Computed values

ZnSiSb2 (I-42d, tetragonal) by LDA -> energy of formation 0.06 eV/atom
AgPO3 (silver(I) metaphosphate) (C2/m, monoclinic) by optB88-vdW -> energy of formation -1.54 eV/atom
K4Na2PAs (P-6m2) by HSE06 -> energy of formation -0.37 eV/atom
thallium lead iodide (Tl2PbI4) (C2/m, monoclinic) by PET-OMat-S (machine-learned potential) -> energy of formation -0.78 eV/atom
potassium sodium zinc fluoride (K2NaZnF6) (Fm-3m, cubic) by SevenNet-0 (machine-learned potential) -> energy of formation -2.41 eV/atom
In3CuP2Te2 (P-4m2, tetragonal) by PBEsol+D3(BJ) (remark: doubtful: it includes the strain energy of another functional's geometry) -> energy of formation -0.13 eV/atom
ordered Li3Sb0.5As0.5 (P4/mmm, tetragonal), 1 + 1 superlattice by r2SCAN -> energy of formation -0.77 eV/atom
Ba-Al-Au compound Ba2AlAu (P3m1, trigonal) by WC -> energy of formation -0.30 eV/atom
LaInSb2Te6 (Imm2) by r2SCAN -> energy of formation -0.44 eV/atom
Zr-In compound Zr3In (Pmmm, orthorhombic) by optB86b-vdW -> energy of formation -0.20 eV/atom
Sr2ZnO3 (Immm) by LDA (remark: doubtful: it includes the strain energy of another functional's geometry) -> energy of formation -2.48 eV/atom
ZrCaGe2O7 (C2, monoclinic) by r2SCAN -> energy of formation -2.68 eV/atom
mercury tin selenide (HgSnSe) (P3m1, trigonal) by r²SCAN+SOC -> energy of formation -0.23 eV/atom
NaGaSnS4 (I-4) by PET-OMAD-S (machine-learned potential) -> energy of formation -0.70 eV/atom
Mo-Ni-Al compound MoNi6Al (P4/mmm, tetragonal) by r2SCAN -> energy of formation -0.22 eV/atom
AlScMnS2Se2 (P1, triclinic) by HSE06 -> energy of formation -1.35 eV/atom